We ran binary-encounter-Bethe (BEB) theory on Hartree-Fock orbitals with an ωB97M-V threshold on gaseous Rh(O2CH)3 (name: tris(formato)rhodium) (remark: not checked against measurements; its ionization threshold is unsure; Hartree-Fock's electronic state may differ from DFT's) and found that its electron-impact ionization rate coefficient (Maxwellian electrons, kT = 2 eV) is 1.4e-16 m³/s, its electron-impact ionization rate coefficient (Maxwellian electrons, kT = 3 eV) is 1.4e-15 m³/s, its electron-impact ionization rate coefficient (Maxwellian electrons, kT = 5 eV) is 1.2e-14 m³/s and its electron-impact ionization rate coefficient (Maxwellian electrons, kT = 10 eV) is 8.3e-14 m³/s.

When gaseous SnH3(NHtBu) (name: (tert-butylamido)trihydridotin) is calculated with binary-encounter-Bethe (BEB) theory on Hartree-Fock orbitals with an ωB97M-V threshold (remark: not checked against measurements), the electron-impact ionization rate coefficient (Maxwellian electrons, kT = 2 eV) is 4.7e-16 m³/s, the electron-impact ionization rate coefficient (Maxwellian electrons, kT = 3 eV) is 3.6e-15 m³/s, the electron-impact ionization rate coefficient (Maxwellian electrons, kT = 5 eV) is 2.3e-14 m³/s and the electron-impact ionization rate coefficient (Maxwellian electrons, kT = 10 eV) is 1.2e-13 m³/s.